| Crystal | Space group | System | Method | Remark | γ_surf [J m-2] |
|---|---|---|---|---|---|
| Rh₂Mo | Pnma, No. 62 | (100) surface plane, film thickness 9.4 Å | LDA | doubtful: it includes the strain energy of another functional's geometry | 3.26 |
| La₆NSe₃S₂ | C2/m, No. 12 | (010) surface plane, film thickness 18.4 Å | PET-OMAD-S (machine-learned potential) | - | 0.73 |
| La5Ga2 | C2/c | (001) surface, 4.3 Å film | mBEEF | doubtful: it includes the strain energy of another functional's geometry | 0.88 |
| ZnAg₂Ca₃ | P4/mmm, No. 123 | (110) surface plane, film thickness 5.1 Å | HSE06 | doubtful: it includes the strain energy of another functional's geometry | 0.57 |
| OsSc₄Cl₄ | C2/c, No. 15 | (110) surface plane, film thickness 15.9 Å | r2SCAN | - | 0.21 |
| MoSc₅N₆ | C2/m, No. 12 | (010) surface plane, film thickness 9.3 Å | r2SCAN | - | 2.69 |
| CdZr | P4/nmm, No. 129 | (101) surface plane, film thickness 8.7 Å | r2SCAN+SOC | - | 1.41 |
| BiLuO₄ | P2/c, No. 13 | (001) surface plane, film thickness 10.8 Å | PBEsol | - | 1.21 |
| ZrPt7Si2 | I4/mmm | (100) surface, 6.0 Å film | optPBE-vdW | doubtful: it includes the strain energy of another functional's geometry | 1.93 |
| SnPb₂STe₂ | P3m1, No. 156 | (112̄0) surface plane, film thickness 8.8 Å | r2SCAN+rVV10+SOC | - | 0.34 |
| Nb₂ZrC₂ | Immm, No. 71 | (100) surface plane, film thickness 9.7 Å | PET-OMAD-S (machine-learned potential) | - | 3.24 |
| indium arsenate | I4₁/amd, No. 141 | (100) surface plane, film thickness 10.3 Å | MACE-MPA-0+D3(BJ) (machine-learned potential) | - | 0.57 |
| Na₂RbSbO₄ | I4̄2m, No. 121 | (100) surface plane, film thickness 11.9 Å | r2SCAN | - | 0.55 |
| TbCsS₂ | R3̄m, No. 166 | (112̄0) surface plane, film thickness 4.1 Å | SevenNet-l3i5 (machine-learned potential) | - | 0.33 |
| La3Zn2Sn2 | Immm | (100) surface, 8.9 Å film | WC | doubtful: it includes the strain energy of another functional's geometry | 1.24 |
| In₂AuNiPd | P3m1, No. 156 | (112̄0) surface plane, film thickness 6.6 Å | r2SCAN | - | 0.96 |
| RuK₂Cl₄Br₂ | I4/mmm, No. 139 | (101) surface plane, film thickness 11.4 Å | PBEsol | - | 0.07 |
| SnPd₅ | Cmme, No. 67 | (110) surface plane, film thickness 6.8 Å | PBEsol | - | 1.49 |
| AlPt₅ | Cmmm, No. 65 | (010) surface plane, film thickness 17.5 Å | LDA | doubtful: it includes the strain energy of another functional's geometry | 2.16 |
| Ti₃CN₂ | P4/nmm, No. 129 | (100) surface plane, film thickness 4.5 Å | r2SCAN | - | 3.43 |
| Ni₂UP₂ | I4/mmm, No. 139 | (100) surface plane, film thickness 5.6 Å | CHGNet 0.3.0 (machine-learned potential) | - | 1.27 |
| CdNa₂SiSe₄ | I4̄, No. 82 | (100) surface plane, film thickness 10.0 Å | PET-MAD-S 1.6 (machine-learned potential) | - | 0.29 |
| Ni₂Pd | P3̄m1, No. 164 | (101̄0) surface plane, film thickness 6.7 Å | r2SCAN | - | 1.85 |
| Hg₂Ba | Imma, No. 74 | (110) surface plane, film thickness 8.6 Å | PBEsol | - | 0.62 |